Computed values

Q: What does r²SCAN give for Sr2Sc2O5 (Pnma)?
A: The volume is 14 Å³ per atom.

Q: What does r2SCAN+rVV10 give for FePb2Sb (P-1)?
A: The largest atomic moment is 2.83 μB and the size of the spin polarisation at Fermi level is 22 %.

Q: What does r²SCAN give for AlHfO2(BO3) (P-1)?
A: The formation energy is -3.2 eV per atom.

Q: What does r²SCAN give for Ir3SbO8 (Immm, orthorhombic)?
A: The formation energy is -1.1 eV per atom.